Calculated properties

Sr2MoWO8 (I-4m2); GGA-PBEsol; formation energy referenced to the I41/amd phases of SrWO4 and SrMoO4 0.080 meV per atom